Simulation summary

Task: estimate the HSE06 on r2SCAN geometries result for a Ga atom (bonded to 4 O; 3.70 Å from the defect) at an O vacancy holding two H (charge 0; as two H on metals; the missing O was bonded to 1 In, 1 Ga and 1 Zn; nearest metals Ga at 2.0 Å, Zn at 2.2 Å, In at 2.2 Å, Ga at 3.0 Å and Zn at 3.7 Å) in amorphous InGaZnO4 of low density (4.75 g/cm³) (remark: such values missed their lab check; a learned potential made the glass).
Answer: ⁷¹Ga NMR quadrupolar coupling parameter C_Q -12.8 MHz